Calculated properties

formula; space group; method; average nearest-neighbor distance at the 4-coordinate Mg site [Å]
Mg6Zn4Se2TeS7; Pm, monoclinic; r2SCAN meta-GGA; 2.496
Mg2Zn4SSe5; Cm, monoclinic; HSE06 hybrid DFT; 2.519
Mg2HgSe2Te; Cm, monoclinic; HSE06 hybrid DFT; 2.655
Ba2Au6MgTl5; Pm; r2SCAN meta-GGA; 2.789
Cd2MgS3; Cc, monoclinic; DFT (PBEsol); 2.444
Mg6SSe2Te3; Pm, monoclinic; DFT (PBEsol); 2.661